DFT results

Mn4Sb2S7 (P-1) by derived from Berry phases for the Born charges (r²SCAN+rVV10) => average Born effective charge of Sb 5.41 e